With PET-OMAD-S (machine-learned potential), we obtain for a neutral tin self-interstitial in Pb3SnS4 in Pmm2 (32-atom supercell, referenced to the pure elements) a formation energy of 2.24 eV.
With PET-OMat-S (machine-learned potential), we obtain for a neutral S vacancy (next to 2 Mo and 1 V) in VMo2TaS8 in Pmm2 (24-atom cell, from the pure elements) (remark: doubtful: it includes the strain energy of another functional's geometry) a formation energy of 2.76 eV.
With HSE, we obtain for a neutral tantalum vacancy defect (site 1 of 2) in HfTaNbC3 in P3m1 (48-atom supercell, referenced to the pure elements) (remark: doubtful: it includes the strain energy of another functional's geometry) a formation energy of 6.26 eV.
Calculations on a neutral Sc vacancy (site 1 of 4) in Sc4Al3N7 in Cm (42-atom cell, from the pure elements) with r2SCAN+D3(BJ)-ATM yield a formation energy of 9.62 eV.
Calculations on a neutral As vacancy (site 1 of 2) in TaNb3As2P2 in C2 (32-atom cell, from the pure elements) with r²SCAN yield a formation energy of 4.13 eV.
Calculations on a neutral N vacancy in Nb2CN in Cmc21 (32-atom cell, from the pure elements) with HSE (remark: doubtful: it includes the strain energy of another functional's geometry) yield a formation energy of 3.34 eV.
With HSE, we obtain for a neutral N vacancy (next to 2 In, 2 Sc and 2 Y) in YSc4In3N8 in C2/m (32-atom cell, from the pure elements) (remark: doubtful: it includes the strain energy of another functional's geometry) a formation energy of 2.70 eV.
Calculations on neutral antisite molybdenum on the aluminum sublattice (next to 7 Al, 3 Cu and 2 Mo) in TaMoCuAl8 in Cm (33-atom supercell, referenced to the pure elements) with GGA-PBEsol yield a formation energy of 0.97 eV.